First-principles data

TaAs (tantalum arsenide) (I4₁md, No. 109), Pt substituting for Ta, 1 in 18 | r²SCAN | lattice constant a: 3.444 Å | lattice constant c: 11.73 Å | mean distance from the doped site to its 6 nearest neighbours: 2.673 Å | change in volume per atom: 0.216 %
PdPtSn4 (P4/mmm) | PET-MAD-S 1.6 (machine-learned potential) | elastic Debye temperature: 175.6 K